Calculated properties

Task: estimate the GGA-PBE result for Ta2Os4IrSiB2 [P4/mbm].
Answer: net magnetization 0.00 μB per atom

Q: What does r2SCAN+rVV10 give for Cs2SiH2Br4 [I4/mmm]?
A: The net magnetization is 0.00 μB per atom.